Computed values

triclinic ordered Al1.5In0.5Se5 [P1, No. 1] by LDA (remark: doubtful: it includes the strain energy of another functional's geometry) -> alloy formation enthalpy from the Cc parent compounds In2Se5 and Al2Se5 5.124 meV/atom
triclinic ordered Al0.5In1.5Se5 [P1, No. 1] by HSE06+D3 -> alloy formation enthalpy from the Cc parent compounds In2Se5 and Al2Se5 6.822 meV/atom